Pt/Pd/Ir(111), 110 °C / RPBE energies in a Boltzmann average over cells with 0 to 3 CO / CO coverage 0.25 ML
(111) surface of iridium strained by +1.5% and held at 400 °C / RPBE energies in a Boltzmann average over cells with 0 to 3 CO / CO coverage 0.23 ML